{"compound": "thermal ALD of ZrSi2 on Si-terminated ZrSi2(021) (axes c < a < b) from ZrF4, then SiH3N(CH3)2", "system": "doses: 10 Pa for 2 s then 100 Pa for 10 s, with 5 s purges", "method": "a mean-field microkinetic model on r2SCAN+rVV10//rev-vdW-DF2 (worse than guessing on published processes)", "remark": "this model missed its lab check; saturation is unsure, as dense layers rebuild the surface; no growth of ZrSi2, with solid C favoured; that may be false, as this functional puts deposition too far uphill", "net Si growth per cycle (400 °C) [atoms/nm²]": 0.00, "net Zr growth per cycle (400 °C) [atoms/nm²]": 0.00}